First-principles data

monoclinic Cd₃O₂S in Cc, (0 1 0) slab, 17.0-Å-thick slab; hybrid DFT (HSE06); electron affinity (EA) 5.1 eV
hexagonal Al₆Pt₄Ca in P-6m2, Ge_{Al} (5-fold site), 1 in every 18 substituted; r²SCAN+SOC (remark: doubtful: it includes the strain energy of another functional's geometry); substitutional energy 1.1 eV
Bi2Si3O9 in P63/m; HSEsol; calculated widest band gap in the vicinity of the Fermi level 4.998 eV; calculated gap between the highest occupied and lowest unoccupied levels 4.998 eV
rhombohedral MnK₂GeF₆ in R-3, Ag_{Ge}, 1 in every 4 substituted; hybrid DFT (HSE06) (remark: doubtful: it includes the strain energy of another functional's geometry); substitutional energy 1.7 eV
rhombohedral Hf₂S₃ in R-3; DFT (r2SCAN); average volume per atom 20 Å³/atom
In₃Ir₂Sc₃, (10-10) thin film, thickness ≈ 13 Å, indices referred to the ordered cell, Y substituted for the outermost Sc; DFT (PBEsol); mean nearest-neighbour (NN) spacing 2.732 angstrom; out-of-plane distance between the outermost atoms 11.98 angstrom; first-neighbor distance from a substitutional site to the film's host atoms 2.687 angstrom
cubic AlCu₃Te₄ in P-43m, Sn_{Al}, 1 in every 4 substituted; DFT (r2SCAN); DOS within ~0.4 eV of EF 0.483 states/eV per atom
monoclinic Ga₃InSe₃S in Pm, 2D sheet, 2-layer; rev-vdW-DF2 (remark: doubtful); harmonic mean of the directional hole effective masses 2.225 m_0
rhombohedral Ti₈C₄N₃O in R-3m, Oᵢ×, 32-site supercell; DFT (PBEsol); DOS within ~0.4 eV of EF 0.324 states/eV per atom
tetragonal RhNbZr₂ in P4/mmm, Ir_{Rh}, 1 in every 8 substituted; WC; DOS within ~0.4 eV of EF 1.001 states/eV per atom
orthorhombic Sr₃SiO in Imma; DFT (PBEsol); bulk modulus B0 51 GPa
triclinic Sn₂Al₂Si₂O₁₁ in P-1; r²SCAN+D3(BJ); harmonic mean of the directional hole effective masses 3.338 m_0
hexagonal CuAu₂Y₃Mg₃ in P-62m, (10-10) slab, 13.0-Å-thick slab; hybrid DFT (HSE06); DOS within ~0.2 eV of EF 0.642 states/eV per atom
tetragonal Ni₂FeMgC in P4/mmm; hybrid DFT (HSE06); calculated E_gap 0.0 eV
monoclinic Sb₆S₄Se₂Te₃ in Cm, 2D sheet, 1 monolayer; HLE17 (remark: doubtful); IP 6.4 eV
monoclinic ZnCd₅Se₄Te₂ in Cm, V_{Se}× (site 3 of 4), 36-site supercell; hybrid DFT (HSE06); calculated widest band gap in the vicinity of the Fermi level 1.721 eV; calculated gap between the highest occupied and lowest unoccupied levels 1.721 eV